amorphous HfSiO4, reaction Hf-O + NH3 → Hf-NH2 + H-O of one molecule with one Hf-O bond, at one 2.16 Å bond picked as typical, with the attacked Hf bonded to 7 O, and the leaving O to 3 Hf at angles of 90° and 147° to the bond
functional: rev-vdW-DF2 on r²SCAN+rVV10 geometries
remark: barely checked against measurements; a learned potential made the glass; other bonds change too; probably about 0.2 eV too low, to judge by coupled cluster on molecules; the search is unsure in glasses with a metal; includes the molecule's move from another atom, where it may react more easily; the attacked bond doesn't fully break
transition-state energy above the molecule's lowest state beside the bond: 2.09 eV

Zn3Y in Pnma, No. 62, relaxed using the r2SCAN functional, b the shortest axis and c the longest
functional: r²SCAN + spin-orbit coupling
a-axis ρ₀λ figure of merit in the constant-mean-free-path approximation: 16.6 ×10⁻¹⁶ Ω m²
b-axis ρ₀λ figure of merit in the constant-mean-free-path approximation: 14.1 ×10⁻¹⁶ Ω m²
ρ₀λ product along c (constant mean free path approximation): 24.7 ×10⁻¹⁶ Ω m²
ρλ (constant λ, from direction-averaged σ): 17.5 ×10⁻¹⁶ Ω m²

CoSi2(111) (bare, Si-Co-Si termination), C atom (bonded to 3 H and C; C-C 1.53 Å; one of 2 alike) of intact adsorbed AlEt3, at a coverage of 0.91/nm²
functional: PBEsol ΔSCF on r²SCAN+rVV10 geometries
remark: not checked against measurements; at best metastable, as a reacted form is lower
core-level C 1s binding-energy shift (relative to C bonded to 3 H and C in gaseous AlEt3, after adding the adsorbate-free surface's work function): -1.18 eV

the gas-phase silylation Pt(CH3)3Cp + SiH4 → Pt(SiH3)(CH3)3 + CpH
functional: ωB97M-V//ωB97X-D3(BJ)
remark: not checked against measurements
enthalpic barrier at 298 K from infinitely separated reactants along the singlet reaction path: 139.9 kJ/mol

β-Si3N4, Zn-for-Si substitution (Zn(Si)), overall spin moment 1 μB when the defect charge is +1, 2 μB when it is 0
functional: HSE
remark: the spin is unsure
trap level Et − Ev (+/0): 0.04 eV
trap depth Ec − Et (+/0): 5.72 eV

rock-salt YS
functional: r²SCAN + Boltzmann transport
remark: this method missed its lab check; the mean free path is too short for Boltzmann transport to be reliable
phonon-limited electrical resistivity at 295 K: 23.6 μΩ-cm
phonon-limited electrical resistivity at 373 K: 30.2 μΩ-cm
phonon-limited electrical resistivity at 673 K: 54.5 μΩ-cm

a-SiO2 with a surface OH coverage of 4.1 per nm², reaction O-H* + Hf(OiPr)4 → O-Hf(OiPr)3* + iPrOH (Hf(OiPr)4 = tetraisopropoxohafnium) at a full inhibitor layer of acetic acid (bound by AcOH + OH* → C2H3O2* + H2O; 3.4 per nm²), A = 1.45 nm², P = 10 Pa
functional: transition-state theory on rev-vdW-DF2//r²SCAN+rVV10
remark: not checked against measurements; from a constrained structure, not a true saddle; one patch of a glass that a learned potential made; the separated products may be too high; the slab has a lower form; the true top may be higher; with estimated vibrations
log10 of net reaction events per site per second at 150 °C, disregarding competing reactions: 0.2
log10 of net reaction events per site per second at 250 °C, disregarding competing reactions: -0.8
log10 of net reaction events per site per second at 350 °C, disregarding competing reactions: -1.5

c-In2O3, H-O pair (H(i)–O(i)), most stable configuration of each charge state
functional: r²SCAN
remark: the pair may not be bound; one charge would lose its carrier to a band; not checked against measurements
trap level Et − Ev (2+/+): -0.12 eV
∂(ε(+2/+1) − E_VBM)/∂P: -14 meV/GPa
pressure coefficient of the energy separation from the (+2/+1) level up to the CBM: 48 meV/GPa

Al7BN8 in Cm, Si on Al's site, an ordered alloy, on the 4b site with 4 N neighbours at a mean 1.88 Å
functional: r²SCAN
remark: this charge state isn't settled; may be far off, from a poor partition
silicon Bader net charge at a total defect charge of +1: 3.17 e
silicon Bader net charge at a total defect charge of -1: 3.15 e

SiOC(CH3)(CHC(CH3)(O))* → acac* + Si* on the Ru(10-11) surface, acac: acetylacetonate
functional: r²SCAN+rVV10//rev-vdW-DF2
remark: the same calculation in rev-vdW-DF2 missed its lab check
ETS − EIS, with the adsorbed reactant as initial state: 1.06 eV

In-Ga-Zn oxide (amorphous, 1:2:1 metal atomic ratio), O atom (neighbours Ga at 1.82 Å (which has 4 O), Ga at 1.84 Å (5 O), Zn at 2.05 Å (5 O)), pristine, quenched model 3, 1 eV broadening, energies calibrated against the measured ZnO peak
functional: r²SCAN with a full core hole
remark: such values missed their lab check; a learned potential made the glass
rising-edge energy at 0.25 Mb in the O K-edge absorption spectrum: 532.41 eV
absorption-weighted mean photon energy ⟨E⟩ at the O K edge from 528 to 548 eV: 539.04 eV
energy of the 1st of 2 peaks in the oxygen K-edge X-ray absorption spectrum: 534.6 eV
E_peak (O K-edge XAS, 2nd of 2 peaks): 538.7 eV

reaction CHC* → CH* + C* on N-terminated ε-TaN(10-11)
functional: RPBE//rev-vdW-DF2
ETS − EIS, with the adsorbed reactant as initial state: 2.35 eV

RuAl in Pm-3m, step along [011] on the Al-ended (100) surface, unreconstructed, one layer high, from the vicinal (2 -1 1) surface with terraces 4.2 Å wide, second lowest-energy edge termination in PBEsol at midway chemical potentials, whose least coordinated atom is Al with 4 neighbours, with 1 more Al atom per period than the crystal and its terraces would have
functional: RPBE on rescaled PBEsol geometries
remark: the same calculation in r2SCAN+rVV10 missed its lab check
step energy per repeat unit at the midpoint of the pure-element chemical potential limits: 1752 meV
ledge energy per unit length at the centre of the chemical potential window set by the pure elements: 410.1 meV/Å
step energy per repeat unit under Ru-rich conditions (Δμ_Ru = 0 relative to elemental Ru): 2381 meV
step energy per repeat unit under Al-rich conditions (Δμ_Al = 0 relative to elemental Al): 1122 meV

In-site-doped In2O3 (Ia-3) with [Y]/([Y] + [In]) = 3.12% (9.5×10²⁰ cm⁻³), periodic neutral impurity centers of point group 2, first coordination shell of 6 O, pristine r2SCAN lattice vectors, non-SOC calculation
functional: LAK on r²SCAN geometries
remark: not checked against measurements; another form is close in energy, and other methods may prefer it
root-mean-square matrix element for electron scattering by dopants, multiplied by the cell volume, at wavevector transfer 0.62 Å⁻¹ and 1.21 eV from the band edge: 49 eV Å³

tetragonal BaTiO3 in P4mm, Ge on Ba's site
functional: DD-RSH-CAM
remark: the perfect host is probably unstable at 0 K
dNN(Ge–O) at q = +2: 1.78 angstrom
off-center distance of the Ge dopant, charge state +2: 1.41 angstrom
dNN(Ge–O) at q = +1: 1.90 angstrom
off-center distance of the Ge dopant, charge state +1: 1.12 angstrom
dNN(Ge–O) at q = 0: 1.93 angstrom
off-center distance of the Ge dopant, charge state 0: 0.83 angstrom

the gas-phase dissociative ionization e⁻ + TaH2F3 → TaHF3 + H⁺ + 2 e⁻
functional: B2GP-PLYP-D3(BJ)//ωB97X-D3(BJ)
remark: not checked against measurements
Eth (thermochemical, 0 K): 16.35 eV

In-Ga-Zn oxide (amorphous, 4:2:3 metal atomic ratio), Zn atom (bonded to 4 O; 3.29 Å from the defect) at an O vacancy (charge 0; the missing O was bonded to 1 In and 2 Ga; nearest metals Ga at 1.5 Å, In at 1.7 Å, Ga at 2.9 Å, In at 3.0 Å and Zn at 3.2 Å)
functional: r²SCAN
remark: not checked against measurements; a learned potential made the glass; with the core hole its sign may differ
Zn 1s BE shift (initial state only) vs. mean Zn BE of the defect-free film: 0.02 eV
defect-induced initial-state shift in the Zn 1s binding energy of the same atom: -0.17 eV

half-monolayer (2×1) phase of O in triply coordinated sites on Mo(110), O atom (bonded to C, and to 2 Mo of the surface) of intact adsorbed benzaldehyde, at a coverage of 0.89/nm²
functional: PBEsol ΔSCF on r²SCAN+rVV10 geometries
remark: not checked against measurements
core-level O 1s binding-energy shift (relative to O bonded to C in gaseous benzaldehyde, after adding the adsorbate-free surface's work function): -1.23 eV

an extra Pd atom in amorphous Ta36Si14N50, relaxed from the largest voids, mean over sites
functional: PBEsol on r²SCAN geometries
remark: the same calculation in r2SCAN missed its lab check; a learned potential made the glass; the glass settled further at some sites; single hops understate the barrier to diffusion
min Em (single hop): 1.19 eV
saddle-point energy of the lowest-barrier hop relative to bulk Pd: 1.41 eV

clean Si(001)-2×1, with its top two layers of Ge, neutral Ga atom on Si's site, 2.36 nm² cell
functional: r²SCAN+rVV10
mean length of the Ga atom's bonds to the host (in the third atomic layer (between the dimer rows)): 2.42 Å
mean length of the Ga atom's bonds to the host (in the fourth atomic layer (between the dimer rows)): 2.40 Å
mean length of the Ga atom's bonds to the host (in the fourth atomic layer (under a dimer row)): 2.39 Å
average Ga–host bond length for Ga in the sixth atomic layer: 2.38 angstrom
mean length of the Ga atom's bonds to the host (in the ninth atomic layer): 2.38 Å

free-standing (111) slab of polar orthorhombic (Pca21) Hf0.5Zr0.5O2 with 5 cation layers, polar axis: c, ordering: alternate Hf and Zr planes, adsorbate loading per face: 4 H2O per 45 Å²
functional: r²SCAN+rVV10
remark: not checked against measurements
eff. coordination no., cation layer 1 from the positive-polarization side: 6.4
eff. coordination no., cation layer 2 from the positive-polarization side: 6.5
eff. coordination no., cation layer 3 from the positive-polarization side: 6.6
eff. coordination no., cation layer 4 from the positive-polarization side: 6.6
eff. coordination no., cation layer 5 from the positive-polarization side: 6.6

SiH2F* dissociation to SiHF* + H* on the Ti5Si3(0001) surface exposing both Si and Ti
functional: harmonic transition-state theory on r²SCAN+rVV10//rev-vdW-DF2
remark: the same calculation in rev-vdW-DF2 missed its lab check on barriers; run without spin, with rev-vdW-DF2's change with spin added; the program warned about an electronic state
log10 of the forward rate constant in s⁻¹ at 200 °C: 6.6
log10 of the forward rate constant in s⁻¹ at 300 °C: 7.8
log10 of the forward rate constant in s⁻¹ at 400 °C: 8.5
300 °C reverse rate constant per site at unit coverages, log10(k/s⁻¹): 1.7

YGa6 in P4/nbm, r2SCAN structure
functional: LAK
ballistic-limit conductance per cross-sectional area, current crossing the (001) plane: 0.185 ×10¹⁵ S/m²
ballistic-limit conductance per cross-sectional area, current crossing the (100) plane: 0.301 ×10¹⁵ S/m²
ballistic-limit conductance per cross-sectional area, current crossing the (110) plane: 0.347 ×10¹⁵ S/m²
ballistic-limit conductance per cross-sectional area, current crossing the (101) plane: 0.269 ×10¹⁵ S/m²
ballistic-limit conductance per cross-sectional area, current crossing the (111) plane: 0.311 ×10¹⁵ S/m²

gas-phase ion-pair dissociation e⁻ + MgCl(NCO) → Mg(NCO)⁺ + Cl⁻ + e⁻
functional: B2GP-PLYP-D3(BJ)//ωB97X-D3(BJ)
remark: not checked against measurements
Eth (thermochemical, 0 K): 8.99 eV